Calculated properties

Q: What does r²SCAN + SOC give for p-type carriers in hexagonal B3H12Li2Rb (P6_222, no. 180)?
A: The maximum PF/τ at room temperature is 4.8 ×10¹⁰ W/(m K² s), the maximum PF/τ at 600 K is 10 ×10¹⁰ W/(m K² s) and the maximum PF/τ at 900 K is 14 ×10¹⁰ W/(m K² s).

Task: estimate the r²SCAN and r²SCAN+rVV10 result for fibrous red phosphorus.
Answer: low-frequency dielectric constant 8.1
Experiment gives P (yellow (white) phosphorus, I-43m) a static permittivity of 4.1.